Q: What does AM05 give for Rh3AuZn4 (Pmmm)?
A: The average DOS within approximately ±0.4 eV of the Fermi level is 0.373 states/eV per atom.